With SCAN+rVV10, we obtain for monoclinic Sc2InAl2N5 (space group C2/m) a formation enthalpy of -1.40 eV atom⁻¹.
With HISS+SOC, we obtain for monoclinic AlAsO4 (space group P2_1) (using the AlPO4 cell parameters) a calculated E_g^dir of 7.657 eV.